* Zn16MgY2 (#160): r2SCAN average interband ε₂ between 800 and 2500 nm 49
* Nb2CoSi2 (Immm): r2SCAN average interband ε₂ between 800 and 2500 nm 31
* Al4Pd2YBa (#38): r2SCAN average interband ε₂ between 800 and 2500 nm 32
* Ag3Sc4 (#139): r2SCAN average interband ε₂ between 800 and 2500 nm 24
* GaPtRhHf (#119): r2SCAN average interband ε₂ between 800 and 2500 nm 29
* Zn5Ir6Ge (#65): r2SCAN average interband ε₂ between 800 and 2500 nm 15
* Pd9Al2Sb (P4/mmm): r2SCAN average interband ε₂ between 800 and 2500 nm 42
* Pd5Pt6In (Immm): r2SCAN average interband ε₂ between 800 and 2500 nm 58
* PdIr4La2Ge3 (#115): r2SCAN average interband ε₂ between 800 and 2500 nm 37
* MnRh3In2 (P-3m1): r2SCAN average interband ε₂ between 800 and 2500 nm 26
* Al2FeCr3 (#99): r2SCAN average interband ε₂ between 800 and 2500 nm 31
* Ni2La4N (#12): r2SCAN average interband ε₂ between 800 and 2500 nm 36